| Formula | Space group | Theory | Result |
|---|---|---|---|
| Sm$_{3}$AuSnS$_{7}$ | #173 | r2SCAN meta-GGA | electronic permittivity 7.44; lowest optical vibration at Γ 44 cm⁻¹; highest vibration at Γ, with the longitudinal shift 401 cm⁻¹; mean frequency of the polar vibrations 116 cm⁻¹ |
| NaLiAu | Fmmm | r2SCAN meta-GGA | density 5.86 g/cm³; energy above competing phases 36 meV/atom; cohesive energy 2.37 eV/atom; states at Fermi level 0.29 per eV per atom |
| barium calcium carbonate (BaCa(CO$_{3}$)$_{2}$) | #11 | PBE0 | band gap by PBE0 7.50 eV |
| BWO (Bi$_{2}$WO$_{6}$) | #29 | r2SCAN meta-GGA | net moment 0.00 μB per atom |
| SnO | C2/c | r2SCAN meta-GGA | density-of-states mass of the electrons 0.40 mₑ; electron mass in the lightest direction 0.20 mₑ; electron mass in the heaviest direction 0.75 mₑ; electrons' distance to the next band at their edge 0.43 eV; density-of-states mass of the holes 0.66 mₑ; hole mass in the lightest direction 0.27 mₑ |
| SiS4 | I-42d | HSE06 hybrid DFT | calculated band gap 2.93 eV |
| La2IO6Cl | P1 | r2SCAN meta-GGA | net moment 0.00 μB per atom |
| barium zinc orthosilicate (BaZnSiO$_{4}$) | #82 | HSE06 hybrid DFT | calculated least direct gap 5.91 eV |